tetragonal O₃PbZr (001) in P4/nmm by r2SCAN meta-GGA → γ_surf 0.06 J m-2
cubic Ge₁₉In₄K₄ (211) in P4̄3n by r2SCAN meta-GGA (remark: may be polar) → γ_surf 0.62 J m-2
monoclinic Ge₅O₂₀Si₂Sn₃ (021) in P2 by r2SCAN meta-GGA → γ_surf 1.33 J m-2
monoclinic N₃Ti₃V (311̄) in Cm by DFT (PBEsol) → γ_surf 1.75 J m-2
orthorhombic HfK₂O₃ (311) in Cmcm by r2SCAN meta-GGA → γ_surf 0.62 J m-2
Sr2VMoO6 in Fm-3m, (211) surface by r2SCAN meta-GGA → γ_surf 1.43 J m-2
tetragonal La₂SnTe (210) in P4/mmm by r2SCAN meta-GGA → γ_surf 0.73 J m-2
LaZnSbO in P4/nmm, (103) surface by r2SCAN+rVV10 (remark: may be polar) → γ_surf 0.89 J m-2
NaSbSe2 in R-3m, (10-17) surface by r2SCAN meta-GGA → γ_surf 0.27 J m-2
tetragonal GaNbZn₂ (001) in P4/mmm by r2SCAN meta-GGA → γ_surf 1.79 J m-2
Sr5Ge2N6 in C2/m, (110) surface by r2SCAN meta-GGA → γ_surf 0.84 J m-2
InGa3As4 in I-42m, (001) surface by r2SCAN+rVV10 → γ_surf 1.00 J m-2